alpha-Al2O3 [R-3c, rhombohedral], Na substitutional on Al, N↑ − N↓ equivalent to 1 μB at q = -1 and 0 μB at q = -2 by hybrid DFT (HSE06) → mass-weighted atomic displacement between the relaxed -1 and -2 charge states 1.48 amu^½ Å, largest atomic displacement between the -1 and -2 charge states 0.12 Å